First-principles data

Task: estimate the DFT-HSE06 result for Ge$_{3}$Si$_{3}$AsN$_{7}$ (P31c).
Answer: ΔE$_{f}$ -0.48 eV per atom

Q: What does DFT-r2SCAN give for TiV$_{4}$MnRu$_{2}$ (P4/mmm)?
A: The ΔE$_{f}$ is -0.40 eV per atom.

Task: estimate the DFT-r2SCAN result for Sc5Ti4N7 (Cm).
Answer: ΔE$_{f}$ -1.84 eV per atom

Task: estimate the DFT-HSE06 result for NaMg$_{14}$GaS$_{16}$ (I4/mmm).
Answer: ΔE$_{f}$ -1.50 eV per atom

Q: What does DFT-r2SCAN give for Ca6C9H9I2Br10 (P-3)?
A: The ΔE$_{f}$ is -1.17 eV per atom.

Q: What does DFT-HSE06 give for NaCu$_{2}$Ta$_{4}$O$_{12}$ (Immm)?
A: The ΔE$_{f}$ is -2.42 eV per atom.

Task: estimate the DFT-r2SCAN result for Zn5Ga3Al2As5S5 (Pmm2).
Answer: ΔE$_{f}$ -0.74 eV per atom

Task: estimate the DFT-r2SCAN result for Sc3Hf2Ge3 (P63/mcm).
Answer: ΔE$_{f}$ -0.81 eV per atom